Calculated properties

thermal ALD of ZrAl3 on Al-terminated D023-ZrAl3(110) from ZrCl4, then Al(C2H5)3, doses: 10 Pa for 2 s then 100 Pa for 10 s, with 5 s purges / a mean-field microkinetic model on RPBE//rev-vdW-DF2 (worse than guessing on published processes) (remark: this model missed its lab check; growth; the co-reactant alone keeps depositing its own metal) / net Al gain per ALD cycle at a substrate temperature of 300 °C 3.5 atoms/nm² / net Zr gain per ALD cycle at a substrate temperature of 300 °C 1.2 atoms/nm²